Computed values

Formula; Space group; System; Theory; Remark; Result
nickel silicide (Ni2Si); Pnma; vacancy-assisted zirconium migration, Ni-site species + V_Ni pair, cell setting with b < a < c; RPBE on r2SCAN geometries; "not checked against measurements; an upper bound; activation energies built on it missed their lab check"; "migration barrier (along [100]) 1.63 eV; upper bound on the migration barrier (within the (001) plane) 1.77 eV; upper bound on the migration barrier (in all three dimensions) 1.87 eV; top of the highest hop in which the guest moves (above the lowest guest-vacancy pair) 1.61 eV"
amorphous phase of In-Ga-Zn-O with 1:4:1 cation stoichiometry; -; 12 In atoms, defect-free, melt-quenched sample 8; r2SCAN with semicore states; "such values missed their lab check, which had only other elements; a learned potential made the glass"; "mean size of the quadrupole coupling C_Q of ¹¹⁵In (over all) 185 MHz; mean size of the quadrupole coupling C_Q of ¹¹⁵In (over the 3 bonded to 5 O) 189 MHz; mean size of the quadrupole coupling C_Q of ¹¹⁵In (over the 7 bonded to 6 O) 166 MHz"
indium phosphide (InP); F-43m; In recoil, 15.7 eV transferred to an atom coordinated to 4 P, single event, 144 atoms per cell, 0 K, initial momentum along [0.27 -0.77 1], 48° off the direction to a bonded atom, In lying 4.0 Å downrange at a lateral offset of 1.0 Å; r2SCAN molecular dynamics; -; "potential energy over the perfect crystal's (at 7.4 fs) 0.52 eV; potential energy over the perfect crystal's (at 11.87 fs) 1.17 eV; potential energy over the perfect crystal's (at 16.47 fs) 1.86 eV; potential energy over the perfect crystal's (at 23.66 fs) 2.59 eV; potential energy over the perfect crystal's (at 33.8 fs) 3.58 eV; potential energy over the perfect crystal's (at 50.74 fs) 6.69 eV"
amorphous In-Ga-Zn oxide (In:Ga:Zn = 2:3:1); -; "O atom (bonded to 1 In and 2 Ga; to 2 In and 1 Ga without the defect; 3.95 Å from the defect) at an O vacancy holding one H (charge +1; as H on metal; the missing O was bonded to 1 In, 2 Ga and 1 Zn; nearest metals Ga at 2.0 Å, Zn at 2.1 Å, In at 2.3 Å, Ga at 2.4 Å and Ga at 3.4 Å)"; DFT-r2SCAN; "not checked against measurements; a learned potential made the glass; includes a lasting rearrangement of the glass; without the cell's charged background, about 0.2 eV higher per unit of positive charge; with the core hole its sign may differ"; "initial-state O 1s binding-energy shift (relative to its element's mean in the defect-free film) -0.28 eV; initial-state O 1s binding-energy shift (relative to the same atom without the defect) 0.23 eV"
NiSi; Pnma; I migration by the interstitial mechanism, at rest I takes a site of Si and pushes that atom out, at the highest saddle for diffusion along [010], I next to 5 Ni and 4 Si, host Ni/Si displaced off the lattice sites; DFT-r2SCAN; -; "shortest I-Ni distance 2.34 Å; shortest I-Si distance 2.62 Å; distance of I from the nearest ideal Si site (a vacated one) 0.72 Å; distance of I from the nearest vacated Ni site 1.6 Å"
otherwise H-covered Si(001)-2×1 with unrebonded SB steps; -; reaction Si3H8(g) → SiH(SiH3)2* + H* (dissociative adsorption) at two neighbouring atoms of a step's edge (bare Si and bare Si), 4.73 nm² cell; RPBE//r2SCAN+rVV10; not checked against measurements; "adsorption energy before reaction (negative if bound) 0.49 eV; reaction energy (from the separated reactants to the product) -1.40 eV"
hafnium zirconium oxide (HfZrO4); Pc; vacancy–silicon defect pair (Vac_O–Si_Hf), 2Hf+2Zr-coordinated O site (mean 2.19 Å), net spin polarization 1 μB in the +1 charge state and 0 μB in the 0 charge state, 0 state taken in its metastable configuration; HISS; "one charge is never the lowest (negative U); this method missed its lab check"; "transition level above valence band (+1/0) 4.88 eV; transition level below conduction band (+1/0) 1.62 eV"
gaseous SnH3(OSiMe3); -; name: trihydrido(trimethylsiloxo)tin; binary-encounter-Bethe (BEB) theory on G0W0 levels//ωB97X-D3(BJ); this method missed its lab check; peak total electron-impact ionization cross section 19.7 Å²
ZrSiO4; I41/amd; interstitial copper atom, in the lowest-energy configuration along its migration path; DFT-PBEsol; not checked against measurements; "relaxation volume (charge +2, Fermi level at the valence band top) 7.8 Å³; relaxation volume (charge +2, Fermi level at the conduction band bottom) 16.1 Å³"
clean (-111) face of m-ZrO2; -; reaction InMe3 → InMe2* + Me* (dissociative adsorption), periodic cell with a 1.33 nm² cross section; r2SCAN+rVV10; the saddle may be that of another motion; calculated gap of the thin slab with its surface states (at the transition state) 3.18 eV
H3O⁺-mediated Al–N bond hydrolysis in AlF2(H2O)–NHAl(OH)2(H2O) (AlN cluster model) in aqueous solution; -; reactants plus 3 explicit H2O, etchant conc. 1 M, hydrolysis route; LC-ωPBE-D3(BJ)/SMD//B3LYP-D4; "this method missed its lab check; includes the metal's uptake of water; the metal may hold too few waters; forms with a further bridge, which can be much lower, were left out"; "Gibbs energy of the reactant complex relative to the separated reactants (25 °C) -28.0 kJ/mol; Gibbs energy of the transition state relative to the separated reactants (Al-N breaks, 25 °C) 36.8 kJ/mol; Gibbs energy of the product complex relative to the separated reactants (25 °C) -81.3 kJ/mol"
Al-doped zinc-blende Zn0.67Mg0.33O (4.17% of cation sites) with 2.08% compensating cation vacancies; -; zero pressure, one Zn29Mg16Al2O48 SQS; r2SCAN+rVV10; -; volume per cation site 23.29 Å³
aluminum antimonide (AlSb); F-43m; interstitial manganese atom; r2SCAN+rVV10 with HSE06 band edges; "a lower state may be missing; the guest may have taken a host atom's site; a further charge may be stable"; lowest stable charge -1 e
an O vacancy near the interface of SiO2 on the polar faces of Al0.25Ga0.75N; -; 3.6 Å into the amorphous SiO2 from interface 1, the metal face, (0001), of Al0.25Ga0.75N against SiO2, at a site bonded to 2 Si; TASK; "one site in one model; shallow levels aren't counted"; "stable charge with the Fermi level at the VBM of Al0.25Ga0.75N 2 e; stable charge with the Fermi level at the CBM of Al0.25Ga0.75N 0.00 e"
the reaction Al(CH3CH(CH2)CH3)2(EtCp)* → Al(CH3CH(CH2)CH3)(EtCp)* + CH3CH(CH2)CH3* on Al/Ru-terminated RuAl(110); -; -; harmonic transition-state theory on rev-vdW-DF2; "this method missed its lab check on barriers; an adsorbate's ring lies on the surface, and has nearly left its metal"; "log10 of the forward rate constant in s⁻¹ (200 °C) 10.3; log10 of the forward rate constant in s⁻¹ (300 °C) 10.9; log10 of the forward rate constant in s⁻¹ (400 °C) 11.3; log10 of the backward rate constant in s⁻¹ (300 °C, per site at unit coverages) 7.6"
alpha-quartz SiO2; P3221; F on O's site next to Mg on Si's site, in its lowest form at each charge; DFT-HSE06; "the supercell may bias an open shell's anisotropy; not checked against measurements"; "lowest principal value of the elastic dipole (positive if it expands the crystal) (charge 0) -0.3 eV; middle principal value of the elastic dipole (positive if it expands the crystal) (charge 0) 2.5 eV; highest principal value of the elastic dipole (positive if it expands the crystal) (charge 0) 8.8 eV"
reaction Al(N(CH3)2)2(CH3)* → Al(N(CH3)2)2* + CH3* on Al-terminated D023-ZrAl3(110); -; -; rev-vdW-DF2; this method puts whole depositions too far uphill; reaction energy (each species adsorbed separately) 0.27 eV
reaction Ni(iPr-dad)2* + O* → Ni(CH3CH(CH3)NCHCHNC(CH3)CH3)(iPr-dad)* + OH* on Ni(111); -; iPr-dad: 1,4-diisopropyl-1,4-diazabutadiene; harmonic transition-state theory on rev-vdW-DF2; "this method missed its lab check on barriers; close to its periodic image, so may depend on the cell's size"; log10 of the backward rate constant in s⁻¹ (300 °C, per site at unit coverages) -2.7
V_O + H near the interface of a-HfO2 on a-SiO2; -; z = 2.7 Å into amorphous HfO2, with z = 0 at interface 1; HISS; "one site in one model; includes a wider rearrangement of the stack; a lower structure may be missing; the passivant doesn't stay bonded at the defect; not checked against measurements"; binding energy (positive if bound) relative to a free H atom (charge +2 before and after) 1.03 eV
adsorbed IrCl3 on Ir(111) with preadsorbed Si at 7.8 atoms/nm²; -; simulation cell of 1.03 nm² in the surface plane; rev-vdW-DF2; "the surface itself rearranges; a pose with a barely broken bond is lower; an adsorbed state may be short-lived; it may split as it lands"; "shortest bond from adsorbate Ir to surface Si 2.26 Å; shortest bond from adsorbate Cl to surface Si 2.25 Å; longest Ir-Cl bond length within the adsorbate 2.42 Å"
[Ir(SO4)(H2O)5]⁺ in aqueous solution; -; "octahedral, singlet, ligand bound by 1 sulfuryl O; ligand, in any protonation state: sulfate"; B3LYP-D4/C-PCM with no outer waters; -; highest harmonic wavenumber 3768 cm-1
a shorted capacitor of polar (Pca21) Hf0.5Zr0.5O2 (111) between Ir(111) electrodes; -; 6 cation planes thick, ordered alloy, fcc Ir strained to fit the film, abrupt single-domain model, polarization counted from cubic fluorite, with 1/2 O added and 1/2 H added for each outermost cation at its top interface, polarized toward the top interface; TASK on r2SCAN+rVV10 geometries; the same calculation in HSE06 missed its lab check; "electron barrier (interface that the polarization points away from) 2.69 eV; electron barrier (interface that the polarization points toward) 3.45 eV; hole barrier (interface that the polarization points away from) 2.64 eV; hole barrier (interface that the polarization points toward) 1.88 eV"
zinc blende GaAs; -; substitutional cobalt impurity at the gallium site, charge -1, spin 3/2, about Td symmetry, nucleus: Ga with 4 As at 2.45 to 2.46 Å, 6.94 Å from the atom with the most spin, mean of 12 alike; DD-PBE0 on HSE06 geometries; the isotropic part lacks core polarization; "isotropic ⁶⁹Ga hyperfine coupling a -0.69 MHz; axial ⁶⁹Ga hyperfine coupling b (A∥ = a + 2b) 0.05 MHz"
Cl_O defect in melt-quenched amorphous InGaZnO4 (quench rate: 3 K/ps); -; O site coordinated by one Ga (1.88 Å), two Zn (2.02, 2.10 Å) and one In (2.29 Å) in the pristine host; HISS; "a learned potential made the glass; not checked against measurements; one site in one model; includes a lasting rearrangement of the glass"; Fermi level, counted upwards from the conduction band minimum, at which the ion takes two electrons and parts into a neutral O vacancy and a distant ion (charge +1) 0.34 eV
fluorinated anatase TiO2(001) with 4.7 terminal F per nm²; -; etch step HCl(g) → Cl (on 1 Ti) + H (on 1 O), with the surface's Ti-F formed (HCl splitting its H-Cl bond, starting over Ti and O), lateral cell area of 1.28 nm²; transition-state theory on rev-vdW-DF2//r2SCAN+rVV10; not checked against measurements; "log10 of the rate of crossing the barrier in s⁻¹ (from the gas at 1 Torr, per free site, 25 °C) 2.9; log10 of the rate of crossing the barrier in s⁻¹ (from the gas at 1 Torr, per free site, 250 °C) 3.0; log10 of the rate of crossing the barrier in s⁻¹ (from the gas at 1 Torr, per free site, 600 °C) 3.2; log10 of the rate constant of crossing the barrier in s⁻¹ (from the adsorbed state, 25 °C) 10.4"
zinc-blende ZnSe; F-43m; Se on Zn's site, net spin 0 μB at charge 0 and 1 μB at charge -1; DD-r2SCAN; "a lower electronic state was found; one vibration describes it poorly; such values missed their lab check"; "Huang Rhys factor (charge 0, from the geometry of charge -1) 83; effective phonon energy (charge 0, along the 0/-1 configuration coordinate) 12 meV; Huang Rhys factor (charge -1, from the geometry of charge 0) 100; effective phonon energy (charge -1, along the 0/-1 configuration coordinate) 10 meV; emission width at 0 K (hole capture at charge -1) 0.24 eV"
Be-segregated Cu(111)/Ru(0001) coincidence interface; -; interfacial solute density of one atom per 0.72 nm², 13:12 surface cells in coincidence at 16.1°, ruthenium layer strained by -2.7% and -2.7%; DFT-r2SCAN; "this method missed its lab check; an idealized interface, with no sites tried inside the Ru; the conductor would break within itself first"; "Rice-Wang change in the work of separation per solute atom (negative if embrittling) (solute on the Ru fracture surface) 0.54 eV; change in the work of separation per area (solute on the Ru fracture surface) 0.12 J/m²"
gas-phase dissociative electron attachment e⁻ + SiCl3(StBu) → SiCl3⁻ + StBu; -; -; CCSD(T)//ωB97X-D3(BJ); not checked against measurements; thermochemical threshold energy at 0 K 0.86 eV
one Ti atom adsorbed on 6% biaxially tensile-strained free-standing pristine monolayer h-BN; -; where the atom settles on the sheet; r2SCAN+rVV10; this method missed its lab check; distance from the sheet's mid-plane 1.92 Å
SnCl2·(CH3)3CNH2 reactant complex preceding gas-phase protolysis to Sn((CH3)3CNH)Cl + HCl; -; singlet state; ωB97M-V//ωB97X-D3(BJ); not checked against measurements; enthalpy at 298 K relative to the separated reactants -108.6 kJ/mol
cubic Y2O3; Ia-3; substitutional zinc impurity at the yttrium site, charge -2, spin 1/2, on the Y site with 6 O at a mean 2.28 Å, about C1 symmetry, nucleus: Y with 6 O at 2.25 to 2.35 Å, 3.17 Å from the atom with the most spin; r2SCAN on HSE06 geometries; "this charge is never the stable one; the isotropic part lacks core polarization"; "isotropic ⁸⁹Y hyperfine coupling a -17.5 MHz; axial ⁸⁹Y hyperfine coupling b (A∥ = a + 2b) -2.42 MHz"
adsorbate-free TiC(100); -; ordered monolayer of the thiol C10H5F17S (R-SH → RS* + ½ H2, R = 1H,1H,2H,2H-perfluorodecyl), 2.68 molecules/nm², 1 per cell; BEEF-vdW on rev-vdW-DF2 geometries; "this kind of calculation missed its lab check; such changes were mostly too negative"; change in work function on coating -0.04 eV